According to PET-OMAD-S (machine-learned potential), a neutral N vacancy (next to 2 Ti and 4 Zr) in orthorhombic ordered Zr$_{0.5}$Ti$_{0.5}$N (Pmmn) (32-atom cell, μ$_i$ = μ$_i$(pure element)) has a formation energy of 3.06 eV.
According to LDA, the (001) r-TiAl$_2$ surface (film thickness 17.9 Å) has a surface energy of 1.84 J/m².
According to PBE, a P atom occupying a S lattice site (site 4 of 6) in monoclinic Be$_2$Zn$_6$S$_6$TeSe (Pm) (1 in every 12 substituted) has a calculated gap between filled and empty levels of 0.000 eV.
At the LDA level, a neutral Nb self-interstitial in orthorhombic ScPb$_2$NbO$_6$ (Amm2) (30-atom cell, μ$_i$ = μ$_i$(pure element)) shows a formation energy of 2.97 eV.
According to PBEsol, the (110) surface of LiBeIrCu (F-43m) (5.9 Å film) has a surface energy of 1.57 J/m².
At the PBE+D3(BJ) level, a sheet of W4S3O5 (Cm) (2 layers) shows a hole mass (harmonic mean over directions) of 0.760 m_e.
According to r2SCAN, a S atom occupying a Se lattice site in cubic OsSe$_2$ (osmium diselenide) (Pa$\bar{3}$) (1 in every 16 substituted) (remark: doubtful) has a density of states within about 0.4 eV of the Fermi level of 0.063 states/eV per atom.
According to WC, the (010) monoclinic SnGeSi$_4$ surface (Cm) (6.0-Å-thick slab passivated with hydrogen) has an ionization energy of 4.76 eV.
At the PBEsol level, Sr2Ca2AsPBr2 (I4/mmm) shows a formation energy of -1.53 eV per atom.
According to SevenNet-l3i5 (machine-learned potential), a neutral Al vacancy (site 1 of 3) in rhombohedral LuAl$_3$O$_6$ (R3) (40-atom cell, μ$_i$ = μ$_i$(pure element)) has a formation energy of 10.12 eV.
At the PBE+D3(BJ) level, a P atom occupying an O lattice site (next to 2 Al and 2 Lu) in rhombohedral LuAlO$_3$ (lutetium orthoaluminate) (R32) (4.17% P doping) shows a net spin moment of the cell of 1 μB and a largest spin moment on one atom of 0.519 μB.
According to PBE0@PBE, the (010) face of orthorhombic HfSiO$_4$ (hafnium(IV) silicate) (Cmmm) (film thickness 13.0 Å) has a calculated band gap of 4.14 eV. Measurements on bulk HfSiO4 (amorphous) find a band gap of 6.0 eV.
According to PBE, AlGa3As3P (R3m) has a volume of 23.2 Å³ per atom.
At the PBE level, the (100) surface of TiMo5 (P2/m) (5.5 Å film) (remark: doubtful: it includes the strain energy of another functional's geometry) shows a surface energy of 3.35 J/m².
According to HSE06, an atomically thin sheet of rhombohedral BiSbSeTe$_2$ (R3m) (1-layer-thick film) (remark: doubtful) has an electron affinity of 4.01 eV.
According to LDA, Ga2TeSe (R3m) has a volume of 26.3 Å³ per atom.